Calculated properties

When the (10-10) face of trigonal NiPd2Sb6 (space group P-31m, No. 162) (5.7 Å thick) is calculated with r²SCAN, the work function is 4.49 eV.
We ran HSE on monoclinic TaGaBaO5 (space group C2/c, No. 15) and found that its theoretical energy gap is 5.05 eV.
We ran LDA on the (1 1 0) face of cubic Na2KP (space group Fm-3m, No. 225) (10.1 Å thick) and found that its CBM depth below vacuum is 2.04 eV.
We ran HSE on the point defect Va_Cu^{×} in tetragonal AlZn2Cu (space group I4/mmm, No. 139) (relative to the pure elements, supercell of 36 atoms) (remark: doubtful: it includes the strain energy of another functional's geometry) and found that its formation energy is 0.43 eV.
When the point defect C_i^{×} in rhombohedral MoTiZr2C4 (space group R3m, No. 160) (relative to the pure elements, supercell of 32 atoms) is calculated with HSE (remark: doubtful: it includes the strain energy of another functional's geometry), the formation energy is 3.09 eV.
We ran optPBE-vdW on the (1 1 0) face of tetragonal NiRu2Hf3 (space group P4/mmm, No. 123) (4.5 Å thick) and found that its theoretical energy gap is 0.00 eV.
We ran GGA-PBEsol on a neutral N vacancy (next to 3 Nb and 3 Zr) in HfZrNbN3 (space group P-6m2) (48-atom cell, from the pure elements) and found that its formation energy is 3.31 eV.
We ran r²SCAN on the point defect Ga_Co (9-fold site) in trigonal AlCoHf (space group P31m, No. 157) (substitution level 1/9) and found that its electronic density of states near the Fermi level (within about 0.4 eV) is 0.584 states/eV per atom.